Computed values

A surface Ru atom (bonded to H and 9 Ru; 1.2 Å below the adsorbate-free surface's top heavy atom) beside intact adsorbed SiMe3(NMe2) on Ru(0001) slab with an ordered (2×2) overlayer of O adatoms in threefold hcp positions (¼ monolayer) (surface coverage 0.99 nm⁻²) was studied in r2SCAN on r2SCAN+rVV10 geometries, where its Bader charge of Ru (ground state) equals 0.03 e and its Bader charge of Ru (with the core hole, counting its charge) equals -0.25 e.
Within r2SCAN on r2SCAN+rVV10 geometries, a surface Ru atom (bonded to 6 Al and 4 Ru, and to O of the adsorbate; level with the adsorbate-free surface's top heavy atom) beside intact adsorbed HCOOH on bare RuAl(110) (coverage 1.00 per nm²) (remark: at best metastable, as a reacted form is lower) is found to have a Bader charge of Ru (ground state) of -1.53 e and a Bader charge of Ru (with the core hole, counting its charge) of -1.40 e.